{"compound": "dissociation step *CHOH → *CH + *OH on the (0001) facet of Ru", "method": "optB88-vdW//rev-vdW-DF2", "remark": "the same calculation in rev-vdW-DF2 missed its lab check", "energy barrier for the surface reaction from the adsorbed initial state [eV]": 0.33}
{"compound": "MoOI₃* → MoOI₂* + I* on Mo(110)", "method": "rev-vdW-DF2", "remark": "this method missed its lab check; the barrier may be too low, as DFT didn't follow the whole path", "energy barrier for the surface reaction from the adsorbed initial state [eV]": 0.21}